DFT results

compound  symmetry  theory  lowest photon energy hν with α ≥ 10 μm⁻¹ [eV]  reflectance at 589 nm [%]  refractive index n (λ = 589 nm)  absorption index k at 589 nm  refractive index n (λ = 193 nm)  absorption index k at 193 nm
orthorhombic ThTlAuSeS2  Cmcm  DFT (r2SCAN)  2.466  30.61  3.476  0.040  1.781  1.630